Computed values

AsHSi [No. 148] by r2SCAN → optical dielectric constant calculated with r2SCAN 7.43
B2BeCrTi [No. 136], spin polarisation off by r2SCAN → crystal density 4.77 g/cm3, cohesive energy Ec 5.35 eV/atom, total density of states (TDOS) at EF 0.564 per eV per atom